DFT results

Compound	Functional	Segregation energy from the bulk [eV]	Shift of the electron barrier [eV]
a-Ti0.50(Si,Ge)0.50/Si0.5Ge0.5 junction with Si replaced by P at site 1 of the amorphous layer (neighbors: 3 Ti + 3 Si, sample 14)	HSE06 + SOC	-1.07	-0.091